DFT results

Within hybrid DFT (HSE06), an In dangling bond (backed by two As and two O) with Si in place of the In near the interface of Al2O3 on In-terminated InAs(001) (1.0 Å into the InAs from interface 1, the upper cation-terminated (001) face of InAs against Al2O3) (remark: one site in one model; shallow levels aren't counted) is found to have an equilibrium defect charge state across the full band gap of InAs of 2 e.